Simulation summary

crystal  system  method  remark  mean length of the stretching bonds [Å]  Cartesian force constant between the bond's two atoms (along the bond) [eV/Å²]  hydrogen-bond length from H to Cl [Å]
(101)-oriented alpha-cristobalite SiO2 with 4.9 Q3 Si-OH surface sites per nm²  band of the O-H stretch of weakly hydrogen-bonded OH bonded to Si (the lower in wavenumber of 2 such; one mode per cell) at the reacting site after the step O-H* + MoCl5 → O-MoCl4* + HCl, 1.6 nm² cell  r2SCAN+rVV10  the product may have lower forms  0.968  46.1  2.34